Simulation summary

Mo4SeS5Te2, two-dimensional (2D) nanosheet | Stillinger-Weber (force field) | alloy formation energy referenced to the corresponding Mo2S3Te and Mo2Se3Te sheets -0.155 meV atom⁻¹
Mo2Se2STe, two-dimensional (2D) nanosheet | WC (remark: doubtful: it includes the strain energy of another functional's geometry) | alloy formation energy referenced to the corresponding Mo2S3Te and Mo2Se3Te sheets 6.198 meV atom⁻¹